Calculated properties

When the reaction MoH2Cp2* → MoH2(Cp)* + (Cp)* on Mo(110) precovered with 4.6 NH per nm² (1.75 nm² surface supercell) is calculated with r2SCAN+rVV10//rev-vdW-DF2 (remark: the same calculation in rev-vdW-DF2 missed its lab check on clean surfaces' barriers; an adsorbate's ring lies on the surface, and has nearly left its metal), the energy barrier for the surface reaction from the adsorbed initial state is 0.40 eV.
We ran r²SCAN on an O atom (bonded to 3 Ga; 3.68 Å from the defect) at interstitial H (charge -1; as a hydroxyl; nearest metals Ga at 2.5 Å, Ga at 2.6 Å, Ga at 2.8 Å, Ga at 3.0 Å and Ga at 3.2 Å) in a-In-Ga-O (cation ratio In:Ga = 1:5) (remark: not checked against measurements; a learned potential made the glass; metals trap two of the electrons, and in HSE06 such forms are almost never as stable as charge +1; includes a lasting rearrangement of the glass; without the cell's charged background, about 0.2 eV higher per unit of positive charge; with the core hole its sign may differ) and found that its ΔEB(O 1s, initial state) with respect to the pristine-film O average is -0.14 eV and its O 1s BE shift (initial state only, same atom, defective minus pristine) is -0.33 eV.
When gaseous Ni(OH)(dmamp) (name: (1-dimethylamino-2-methyl-2-propoxo)(hydroxo)nickel) is calculated with ωB97M-V without VV10//ωB97X-D3(BJ) (remark: not checked against measurements), the isotropic static electronic polarizability is 17.2 Å³.
When m-phase HfO2 (P21/c) containing aluminum at 9.38% and vanadium at 9.38% of all cations (unstressed, disorder represented by a single Hf26Al3V3O64 quasirandom cell) is calculated with LDA (remark: not checked against measurements), the energy referenced to the polar Pca21 structure is -50.5 meV per formula unit.
When an O atom (bonded to 2 In and 2 Zn; 3.73 Å from the defect) at interstitial H (charge -1; as a hydroxyl; nearest metals Zn at 2.5 Å, In at 2.6 Å, In at 2.9 Å, In at 2.9 Å and In at 3.0 Å) in amorphous In-Zn oxide (In:Zn = 5:1) is calculated with r²SCAN (remark: such values missed their lab check; a learned potential made the glass; it may ionize in a larger cell; metals trap two of the electrons, and in HSE06 such forms are almost never as stable as charge +1), the electric quadrupole coupling constant C_Q of the O-17 nucleus is 2.54 MHz and the quadrupole asymmetry parameter η is 0.24.
We ran optB86b-vdW on a bilayer of MoSSe (S-Mo-Se from the bottom) on MoSSe (Se-Mo-S from the bottom) sliding from AbA BcB to AbA CaC stacking (at +2% biaxial strain, sites lettered from the bottom, anions in capitals) (remark: not checked against measurements; sensitive to the choice of valence shells) and found that its interlayer binding energy per unit area is 25.02 meV/Å², its barrier height along the sliding path is 18.04 meV per unit cell, its interlayer slip barrier per unit interface area is 1.924 meV/Å² and its critical shear stress for interlayer sliding is 512 MPa.
We ran DD-r2SCAN on C on O's site in MgO (space group Fm-3m) (net spin 1 μB at charge +3 and 2 μB at charge +2, in a metastable form at charge +3) (remark: it has rearranged away from the named sites; one charge is never the lowest (negative U)) and found that its (2+/3+) level relative to the valence band maximum is 2.16 eV and its (2+/3+) level's depth below the conduction band minimum is 6.46 eV.
When the aqueous cleavage of the Si-N bond of SiF3-N(CH3)SiH3 (a cluster model of SiCN) by water (3 further explicit waters, in pure water, associative path) is calculated with ωB97M-V/SMD//B3LYP-D4 (remark: this method missed its lab check), the reactant complex (RC) electronic energy relative to infinitely separated reactants is -21.8 kJ mol⁻¹, the electronic energy of the Si–O bond-forming first transition state with respect to the separated reactants is -14.8 kJ mol⁻¹, the Eel(INT1, adduct) − Eel(separated reactants) is -37.2 kJ mol⁻¹, the electronic energy change from the isolated reactants to transition state 2 (hydrogen transfer) is -10.3 kJ mol⁻¹, the electronic energy of the second intermediate (adduct) relative to the isolated reactants is -82.4 kJ mol⁻¹ and the electronic energy change from the isolated reactants to the product complex is -123.4 kJ mol⁻¹.
When the complex formed by Hf-site In and O-site S (In_Hf–S_O) in baddeleyite-type HfO2 (energetically preferred configuration in each charge state) is calculated with HSE06 (remark: not checked against measurements), the change in defect formation energy at -1.5% volumetric strain under hydrostatic deformation, charge state -1, Fermi level at the VBM is 173 meV, the change in defect formation energy at +1.5% volumetric strain under hydrostatic deformation, charge state -1, Fermi level at the VBM is -185 meV, the change in defect formation energy at -2% biaxial strain in the (001) plane for charge state -1, with the Fermi level at the VBM is 679 meV, the change in defect formation energy at +2% biaxial strain in the (001) plane for charge state -1, with the Fermi level at the VBM is -591 meV, the ΔEf (q = -1, EF = E_VBM) at -1% strain under uniaxial stress along [100] is 69 meV and the ΔEf (q = -1, EF = E_VBM) at +1% strain under uniaxial stress along [100] is -77 meV.
We ran r2SCAN+rVV10//rev-vdW-DF2 on the reaction SiH4* + Cl* → SiH3* + HCl* on Si-terminated PtSi(011) (axes b < a < c) precovered with 6.3 Cl per nm² (1.58 nm² surface supercell) (remark: the same calculation in rev-vdW-DF2 missed its lab check on clean surfaces' barriers; the layer rearranges into a higher form than its reference, and a lower one may exist; only an estimate, as no saddle converged) and found that its activation energy Ea (reference: reactants adsorbed separately) is 0.74 eV.
When the reaction FeCl2(py)* → FeCl2(py)(g) (py = pyridine) at the added Fe atom (originally bonded to 4 Fe) on Fe(110) slab with an adatom (surface unit cell of 1.44 nm²) is calculated with r2SCAN+rVV10 (remark: not checked against measurements; a state may be metastable), the desorption energy (E_des) of the etch product is 5.39 eV.
When an extra Sb atom in amorphous La2O3 (charge 0, mean over cells' lowest sites) is calculated with DD-PBE0 on r2SCAN geometries (remark: not checked against measurements; a learned potential made the glass; the glass settled further in some cells; this method may prefer other sites), the solution energy (atomic Sb reference) is -1.55 eV.